Calculated properties

When the reaction O-Mo(NtBu)2(NMe2)* + NH3 → O-Mo(NtBu)2(NH2)* + HNMe2 (co-reactant's ligand exchange; following O-H* + Mo(NtBu)2(NMe2)2 → O-Mo(NtBu)2(NMe2)* + HNMe2; the grafted Mo is bonded to one O of the surface) on α-cristobalite SiO2(101) with 4.9 single silanols per nm² (1.63 nm² cell) is calculated with transition-state theory on HSE06-D3(BJ)//r2SCAN+rVV10 (remark: r2SCAN+rVV10 missed its lab check on barriers; a higher saddle may lie on the way; a lower path may exist), the log k (base 10, s⁻¹) referenced to the adsorbed state, T = 300 °C is 2.3 and the log k (base 10, s⁻¹) referenced to the adsorbed state, T = 400 °C is 3.7. We ran transition-state theory on r2SCAN+rVV10 on the reaction SiCl2(g) + Cl* → SiCl3* (insertion in a surface bond) at a surface Ge atom next to Ge on Cl-terminated Si(001)-(2×1) (lateral cell area of 2.36 nm²) (remark: not checked against measurements) and found that its log k (base 10, s⁻¹) referenced to the adsorbed state, T = 800 °C is 10.9. When the reaction Si3H8(g) → Si3H7* + H* (dissociative adsorption) at neighbouring atoms of two dimers in one row (bare Si and bare Si) on unpassivated, adsorbate-free Si(001) surface, 2×1 (lateral cell area of 2.36 nm²) is calculated with transition-state theory on rev-vdW-DF2//r2SCAN+rVV10 (remark: r2SCAN+rVV10 missed its lab check on barriers), the log k (base 10, s⁻¹) referenced to the adsorbed state, T = 800 °C is 10.9 and the log k (base 10, s⁻¹) referenced to the adsorbed state, T = 1000 °C is 11.1.